First-principles data

| crystal | symmetry | case | method | average volume per atom [A^3/atom] |
|---|---|---|---|---|
| Co₂La₂Mg | Cmmm, #65 | +2.4% uniaxial strain along [001] | DFT-PBEsol | 23.0 |